{"formula": "YTiCu", "sg": "P4/nmm", "xc": "r2SCAN+D3(BJ)", "cell volume per atom [Å³ per atom]": 19.8}
{"formula": "LaSc3N4", "sg": "P-6m2", "xc": "MS2", "formation energy per atom [eV atom⁻¹]": -1.60}
{"formula": "CoNi2Al3", "sg": "P-3m1", "xc": "r2SCAN+rVV10", "cell volume per atom [Å³ per atom]": 11.5}
{"formula": "KRbAsOF5", "sg": "Imm2", "xc": "r2SCAN+D4", "average high-frequency dielectric constant": 2.055, "zero-frequency electronic refractive index (directional average)": 1.434}
{"formula": "ScMnCo4", "sg": "F-43m", "xc": "OFR2", "calculated electronic band gap [eV]": 0.00}
{"formula": "Pb4MgSe2Te3", "sg": "R3m", "xc": "MACE-MPA-0 (machine-learned potential)", "formation energy per atom [eV atom⁻¹]": -0.56}
{"formula": "Al3GaO6", "sg": "Pc", "case": "-1% uniaxial strain along [010]", "xc": "PET-OMat-S (machine-learned potential)", "strain energy [meV atom⁻¹]": 0.981, "uniaxial stress σ (positive in tension) [GPa]": -3.587}
{"formula": "TiV2S4Se2", "sg": "P-3m1", "xc": "rVV10", "crystal density [g/cc]": 4.129, "mean nearest-neighbour (NN) spacing [Å]": 2.430, "lattice parameter a [Å]": 3.380, "c lattice constant [Å]": 17.72, "mean distance d_avg of the 6 nearest atoms from the V site [Å]": 2.458}